First-principles data

1. BaSrTi2O6 (space group No. 107): PBE unit cell dimension a 5.607 Å, unit-cell edge length c 8.155 Å, ρ 5.397 g/cm³, average nearest-neighbour interatomic distance 2.082 Å, average nearest-neighbor distance around Ti (CN = 5) 1.960 Å